DFT results

Compound; Case; Method; Remark; I_IR per cell (E ⊥ surface) [km/mol]
α-cristobalite SiO2(101) with 4.9 single silanols per nm²; "band of the Si-O stretch of O bonded to Hf and Si (mixed with the Hf-O stretch of O bonded to Hf and Si; one mode per cell) at the reacting site before the step Hf-O-H* + SiMe3(NMe2) → Hf-O-SiMe3* + HNMe2 (earlier: HfCl4 binds at O-H and loses Cl as HCl, then H2O replaces the grafted group's Cl with OH, releasing HCl (three times)), 1.6 nm² cell"; rev-vdW-DF2; not checked against measurements; 360
(0001) surface of β-Si3N4 bearing 6.0 OH and 6.0 NH per square nanometer; "band of the bend of NH bonded to two Si (mixed with the antisymmetric Si-N stretch of NH bonded to two Si; 2 modes per cell) at the reacting site after the step O-H* + HfCl4 → O-HfCl3* + HCl, 1.5 nm² cell"; HSE06-D3(BJ); "not checked against measurements; the product may have lower forms"; 25
clean Si(100)-p(2×2) with buckled dimers; band of the Mo-O stretch of O bonded to Mo and Si (one mode per cell) at the reacting site after the step MoO2Cl2 → MoO2Cl* + Cl*, 1.2 nm² cell; r²SCAN+rVV10; "not checked against measurements; the product may have lower forms"; 0.3